First-principles data

According to PBEsol, Ag4CuNi4 in C2/m has a magnetic moment of 0.17 μB per atom.
According to PBEsol+SOC, Pt5NiCu6(001) surface in No. 71 (film thickness 5.7 Å) has a WF of 5.30 eV.
At the r²SCAN+D3(BJ)-ATM level, the (11-20) surface of SrBeSbH in P3m1 (8.4 Å film) shows an ionization energy of 4.46 eV.
At the r2SCAN level, Zr4AuGa in No. 124 shows a DOS within ~0.4 eV of EF of 1.111 states/eV per atom.
According to PBEsol, Au substituting for Cu (site 2 of 2) in BaCu3O4 in No. 65 (sublattice concentration 1/12) (remark: doubtful) has a DOS within ~0.4 eV of EF of 0.303 states/eV per atom and a total spin moment per cell of 1.981 Bohr magnetons.
According to AM05, La5Si3O in P63/mcm has a DOS within ~0.4 eV of EF of 0.650 states/eV per atom.
According to HSE06, Hf4GaAsN2(11-20) surface in No. 187 (film thickness 6.6 Å) has a WF of 3.41 eV.
According to SCAN+rVV10, Fr4HgAs2 in C2/m has a calculated band-gap energy of 0.36 eV.